Simulation summary

[transition-state theory on HSE06-D3(BJ)//r2SCAN+rVV10 with a CCSD(T) cluster correction] α-cristobalite SiO2(101) with 4.9 single silanols per nm², reaction O-InMe2* + MeOH → O-InMe(OMe)* + CH4 (co-reactant's ligand exchange; following O-H* + InMe3 → O-InMe2* + CH4; the grafted In is bonded to one O and one OH of the surface), 1.63 nm² cell (remark: r2SCAN+rVV10 missed its lab check on barriers): log_10 k(100 °C) for barrier crossing by the adsorbed reactant (k in s⁻¹) = -4.2, log_10 k(200 °C) for barrier crossing by the adsorbed reactant (k in s⁻¹) = -0.7, log_10 k(300 °C) for barrier crossing by the adsorbed reactant (k in s⁻¹) = 1.5, log_10 k(400 °C) for barrier crossing by the adsorbed reactant (k in s⁻¹) = 3.1
[HSE06 ΔSCF on r2SCAN+rVV10 geometries] non-crystalline InGaZnO₄ carrying 6.9 OH per nm² of surface, surface Ga atom (bonded to 4 O, and to Cl of the adsorbate; 2.3 Å below the adsorbate-free surface's top heavy atom) beside the adsorbed product of the step O-H* + O-ZrCl3* → (O)2ZrCl2* + HCl (earlier: ZrCl4 binds at O-H and loses Cl as HCl), surface coverage 0.86 nm⁻² (remark: its lab check passed, but had no case like this; one small patch, and a learned potential made the glass; the surface is metastable, as it has a lower form; its calibration, in a metal, may not carry over; the product may have lower forms): Ga 2p3/2 BE (vs. E_vac of the adsorbate-free surface, one-point calibration to experiment) = 1122.25 eV
[r2SCAN on r2SCAN+rVV10 geometries] pristine Cu(111), C atom (bonded to 3 H and C; one of 3 alike) of intact adsorbed tBuNH2, surface coverage 1.14 nm⁻²: ground-state Bader charge of C = 0.02 e, range of initial-state C 1s core-level shifts among like atoms (max − min) = 0.21 eV
[r2SCAN+rVV10] bare a-Al₂O₃, etch step *AlCl + HCl(g) → *AlCl-Cl + H (on 1 Cl) (HCl splitting its H-Cl bond; once the site has reacted with 1 HCl), initial-state d(Al–O) = 1.71, 1.79, 1.82 Å, d(Al–Cl) = 2.11 Å, 1.11 nm² surface cell (remark: not checked against measurements; a lower path may exist; one patch of a glass that a learned potential made; other bonds change too; the product isn't quite the equation's): back-reaction barrier = 0.71 eV
[optB86b-vdW on r2SCAN geometries] Pd2Si (P-62m), Mo migration by the vacancy mechanism, on Pd's site, paired with a vacancy of Pd, rich limits set by the pure elements or spontaneous vacancies, ignoring other compounds (remark: the same calculation in r2SCAN missed its lab check; diffusion in real samples may be far faster): Q with thermal equilibrium vacancies (Pd-rich limit) = 2.90 eV, Q with thermal equilibrium vacancies (Si-rich limit) = 1.89 eV
[r2SCAN + harmonic transition-state theory] gallium dangling bond back-bonded to three nitrogen atoms near the interface of HfO₂ with the (0001) surface of GaN, 0.7 Å into the GaN from interface 1, the Ga face, (0001), of GaN against HfO2, total charge 0, reaction: Ga-H → bare Ga + H on a nearby anion (remark: one path at one site in one model; only H's modes are counted; no tunnelling; not checked against measurements): forward-rate isotope ratio, H over D, at T = 125 °C = 2.0, forward-rate isotope ratio, H over D, at T = 400 °C = 1.7
[r2SCAN meta-GGA] amorphous-phase In₂O₃, O atom (bonded to 4 In; 3.64 Å from the defect) at an O vacancy (charge +2; the missing O was bonded to 3 In; nearest metals In at 2.3 Å, In at 2.4 Å, In at 3.3 Å, In at 3.4 Å and In at 4.0 Å) (remark: such values missed their lab check; a learned potential made the glass; includes a lasting rearrangement of the glass): ¹⁷O quadrupole coupling C_Q (eQV_zz/h) = -2.02 MHz, EFG tensor asymmetry = 0.79
[HSE06 hybrid DFT] monoclinic HfO₂ (P2₁/c, #14), Sc–Sc complex (Sc_Hf–Sc_Hf), charge -1, spin 1/2, about C1 symmetry, nucleus: O with 3 Hf at 2.04 to 2.18 Å, 2.71 Å from the atom with the most spin (remark: this charge is never the stable one): isotropic hyperfine interaction with the oxygen-17 nucleus = -10.8 MHz, ¹⁷O dipolar hyperfine coupling T (A∥ = a_iso + 2T) = -8.42 MHz, Voronoi spin population of the atom = 0.047 electrons, s-projected spin magnetization within the atom's PAW sphere = 0.002 electrons, Np↑ − Np↓ in the atom's PAW sphere = 0.043 electrons
[r2SCAN ΔSCF] 4H-SiC (P6₃mc, #186), Ga–F complex (Ga_Si–Fᵢ), 4H polytype, charge 0, on the Si site with 4 C at 1.89 to 1.90 Å, atom: C with 1 F at 1.47 Å and 3 Si at 1.87 to 1.88 Å, 1.5 Å from the defect (remark: such values missed their lab check): C 1s binding energy shift with respect to the corresponding site in the pristine bulk = 2.02 eV, ΔEB(C 1s) relative to the perfect-crystal C site average = 2.00 eV, initial-state C 1s binding-energy shift with respect to the corresponding site in the pristine crystal = 1.77 eV, final-state contribution to the C 1s core-level shift relative to the same site in the perfect crystal = 0.25 eV
[r2SCAN meta-GGA] a-In-Ga-O (cation ratio In:Ga = 2:1), In atom (bonded to 5 O; 3.95 Å from the defect) at interstitial H (charge +1; as a hydroxyl; nearest metals In at 2.4 Å, In at 2.4 Å, In at 2.7 Å, Ga at 2.7 Å and Ga at 2.9 Å) (remark: not checked against measurements; a learned potential made the glass; without the cell's charged background, about 0.2 eV higher per unit of positive charge; with the core hole its sign may differ): initial-state ΔBE(In 1s) vs. the In mean in the defect-free film = -0.13 eV, initial-state In 1s core-level shift (CLS) from the same atom's binding energy in the pristine structure = 0.00 eV
[RPBE//rev-vdW-DF2] surface reaction RhCl₂_ads → RhCl_ads + Cl_ads on Rh(211) with 3.7 × 10¹⁴ cm⁻² of preadsorbed P, cell cross-section 1.07 nm^2: reaction barrier measured from the adsorbed reactant = 0.04 eV, ETS − E(separately adsorbed products) = 0.63 eV, transition-state destabilisation relative to the clean surface, both energies referenced to the gas (positive = less stable) = 0.81 eV
[HSE06 hybrid DFT] HfZrO₄ (Pc, #7), S replacing O, polar orthorhombic phase, Hf and Zr in alternate (001) planes, charge +1, spin 1/2, on the O site with 2 Hf and 1 Zr at a mean 2.11 Å, about C1 symmetry, nucleus: Hf with 6 O at 2.03 to 2.25 Å and 1 S at 2.37 Å, 2.37 Å from the atom with the most spin (remark: this charge is never the stable one; the isotropic part lacks core polarization): ¹⁷⁷Hf principal hyperfine coupling constant (smallest in magnitude) = -13.3 MHz, intermediate-magnitude principal value of the ¹⁷⁷Hf hyperfine tensor = -13.6 MHz, ¹⁷⁷Hf A-tensor eigenvalue of largest magnitude = -15.6 MHz
[r2SCAN ΔSCF] TiN(111)–Hf₀.₅Zr₀.₅O₂–TiN(111) sandwich structure with Hf₀.₅Zr₀.₅O₂ in the orthorhombic phase, Ti atom (bonded to 5 N at 2.05 to 2.16 Å and 1 O at 2.18 Å; bonded to the added O; 2.4 Å into the electrode from the electrode's outer plane that the polarization points towards) at O on N's site (1.2 Å into the electrode from the electrode's outer plane that the polarization points towards) in a stack (remark: atoms' shifts narrowly missed their lab check; one small model of the interface; the stack's own moments are left out): EB(Ti 2p, with defect) − EB(Ti 2p, same atom without defect) = 0.04 eV
[HSE06 hybrid DFT] N on O's site in amorphous Ga-Zn oxide (Ga:Zn = 5:1), mean over 11 sites with 3 Ga around the replaced O (remark: a learned potential made the glass; not checked against measurements, and a related check on crystals missed; the RPA puts such levels lower in energy): (+/−) thermodynamic transition level below the conduction band edge = 1.55 eV
[transition-state theory on rev-vdW-DF2//r2SCAN+rVV10] (100) surface of β-ZrF₄ with one ZrF₄ unit added, ligand transfer F* + AlCl(CH3)2 → Cl* + AlF(CH3)2, which hands Cl to the added Zr atom (originally bonded to 6 F; already with 2 Cl in place of as many F), 1.54 nm^2 surface supercell (remark: r2SCAN+rVV10 missed its lab check on barriers; a higher saddle may lie on the way; a lower path may exist; the barrier may be largely the molecule's release from another site; the products lie above the transition state): log10 of the rate of passing over the activation barrier in s⁻¹ per available site, gas reactant at 1 Torr, 250 °C = 2.2, log10 of the rate of passing over the activation barrier in s⁻¹ per available site, gas reactant at 1 Torr, 350 °C = 1.8, base-10 logarithm of the forward rate constant in s⁻¹ at 150 °C, with the adsorbed state as the initial state = 0.0, base-10 logarithm of the forward rate constant in s⁻¹ at 250 °C, with the adsorbed state as the initial state = 2.4, base-10 logarithm of the forward rate constant in s⁻¹ at 350 °C, with the adsorbed state as the initial state = 4.0
[r2SCAN+rVV10] strontium-doped tetragonal Hf₀.₂₅Zr₀.₇₅O₂ (space group P42/nmc) with Sr on 6.25% of its cation sites and compensating vacancies on 3.12% of its O sites, unstressed, disorder represented by a single Zr₂₃Hf₇Sr₂O₆₂ quasirandom cell (remark: the tetragonal cell is distorted, and is tetragonal only on average; nearer to cubic than to tetragonal): cell volume normalised by the number of cation sites = 33.88 Å³